First-principles data

[RPBE//r2SCAN+rVV10] CuCl(110), ligand transfer Cl* + Hdmae → dmae* + HCl (dmae = 2-dimethylaminoethoxide), which hands dmae to a top Cu atom (originally bonded to 3 Cl), 1.60 nm² surface cell (remark: r2SCAN+rVV10 missed its lab check on barriers; a bond has opened before the start, over an unknown barrier; a lower path may exist; other bonds change too; the product has a lower form; the saddle may be that of another motion; the whole slab distorted, so it may not be the real surface): overall barrier (largest rise from any state to a later one, desorption included) = 2.09 eV
[r2SCAN ΔSCF] monoclinic ZrO2 (P21/c), Ge on Zr's site next to Si on Zr's site, charge 0, atom: Si with 4 O at 1.65 to 1.71 Å, part of the defect (remark: such values missed their lab check; the frozen core may make Si's shifts 10 to 20% too large): core-level Si 2p binding-energy shift (relative to Si on Zr's site at charge 0) = -0.19 eV, initial-state part of the Si 2p shift (relative to Si on Zr's site at charge 0) = -0.22 eV, final-state (screening) part of the Si 2p shift (relative to Si on Zr's site at charge 0) = 0.03 eV
[PBEsol on HSE06 geometries] monoclinic HfO2 (P21/c), C on O's site next to W on Hf's site, charge +1, spin 1/2, on the O site with 4 Hf at a mean 2.20 Å, about C1 symmetry, nucleus: O with 3 Hf at 2.15 to 2.27 Å, 1 W at 2.20 Å, 1 C at 2.44 Å and 1 O at 2.44 Å, 2.44 Å from the atom with the most spin (remark: this charge is never the stable one): isotropic ¹⁷O hyperfine coupling a = -34.8 MHz, axial ¹⁷O hyperfine coupling b (A∥ = a + 2b) = -15.5 MHz, quadrupole coupling eQVzz/h of ¹⁷O = -2.81 MHz, net spin on the atom (in its Voronoi cell) = 0.100 electrons
[r2SCAN meta-GGA] amorphous ternary oxide containing gallium and zinc in a mole ratio of 1 to 2, Zn atom (bonded to 4 O; 2.46 Å from the defect) at an O vacancy (charge 0; the missing O was bonded to 1 Ga and 3 Zn; nearest metals Zn at 1.4 Å, Ga at 1.7 Å, Zn at 2.5 Å, Zn at 2.7 Å and Zn at 2.8 Å) (remark: not checked against measurements; a learned potential made the glass; with the core hole its sign may differ): initial-state Zn 1s binding-energy shift (relative to its element's mean in the defect-free film) = 0.46 eV, initial-state Zn 1s binding-energy shift (relative to the same atom without the defect) = 0.66 eV